{"formula": "tetragonal BaAl2Se4", "sg": "I422", "xc": "r²SCAN+rVV10 shifted to the HSE06 gap", "optical absorption edge at 1 μm⁻¹ (direct transitions only) [eV]": 4.26, "calculated absorption onset relative to the band gap [eV]": 0.12, "optical absorption edge at 10 μm⁻¹ (direct transitions only) [eV]": 4.82, "direct optical absorption coefficient α at λ = 589 nm [per μm]": 0.00, "theoretical maximum power conversion efficiency of a 0.5 μm thick solar cell from direct absorption [%]": 0.0}
{"formula": "CaZnSiO4", "sg": "Cmcm", "xc": "r2SCAN meta-GGA", "K0 [GPa]": 130}
{"formula": "cubic MgHfFe4", "sg": "F-43m", "xc": "r2SCAN meta-GGA", "color coordinate L*": 79, "redness (a*)": -1, "b* value": 7, "chroma C*": 8}
{"formula": "tetragonal SrIrGa", "sg": "P4/nmm", "xc": "r2SCAN meta-GGA", "volume [A^3/atom]": 23.8}
{"formula": "trigonal Tl2Pb2Ge2O7", "sg": "P-3m1", "xc": "r2SCAN meta-GGA", "Ge quadrupolar coupling magnitude [MHz]": 42.6, "highest pure quadrupole resonance frequency of germanium [MHz]": 7.10}
{"formula": "orthorhombic Sc4PdC2", "sg": "Cmcm", "xc": "r2SCAN meta-GGA", "net magnetic moment μ [μB/atom]": 0.21}
{"formula": "monoclinic TiMn2P12", "sg": "C2/c", "xc": "HSE06 hybrid DFT", "calculated band-gap energy [eV]": 0.54}
{"formula": "CaMgB6O8(OH)6·3H2O", "sg": "P2/c", "xc": "r²SCAN with spin–orbit coupling", "spin splitting ΔEVB [meV]": 0.00, "valence-band linear Rashba/Dresselhaus spin-splitting coefficient [eV Å]": 0.00, "conduction-band spin splitting [meV]": 0.00, "coefficient α of the linear-in-k spin splitting in the conduction band [eV Å]": 0.00}
{"formula": "tetragonal NaPb2LaS4", "sg": "I4/mmm", "xc": "r²SCAN+rVV10 shifted to the HSE06 gap", "calculated absorption onset relative to the band gap [eV]": 0.15, "optical absorption edge at 10 μm⁻¹ (direct transitions only) [eV]": 2.31, "direct optical absorption coefficient α at λ = 589 nm [per μm]": 6.2, "theoretical maximum power conversion efficiency of a 0.5 μm thick solar cell from direct absorption [%]": 28.6}
{"formula": "hexagonal Nb2Fe3Ni", "sg": "P6_3/mmc", "xc": "r2SCAN meta-GGA", "color coordinate L*": 84, "redness (a*)": 0.00, "b* value": 1, "chroma C*": 1}
{"formula": "hexagonal ZrNb3S6", "sg": "P6_322", "xc": "HSE06 hybrid DFT", "calculated band-gap energy [eV]": 0.33}
{"formula": "La3ZnGe", "sg": "P-1", "xc": "r2SCAN meta-GGA", "4s orbital population per Ge atom (occupied states)": 1.4, "germanium 4s band centre (filled states only, Fermi level at zero) [eV]": -7.81, "4p orbital population per Ge atom (occupied states)": 2.9, "germanium 4p band centre (filled states only, Fermi level at zero) [eV]": -1.66}